Crystal  Space group  System  Theory  Remark  Impurity solution energy relative to its pure element [eV]
cubic Ni2Zn20Zr  Fd-3m  dilute Al dopant  r2SCAN  it replaces Zn; with a chemical potential of -0.14 eV for the replaced atom  -0.34